compound	symmetry	system	method	average Co 2p3/2 binding energy in the initial-state approximation [eV]	range of initial-state Co 2p3/2 binding energies across sites [eV]
Co3Ni4	I4/mmm	element: Co	r2SCAN, initial state alone	779.14	0.01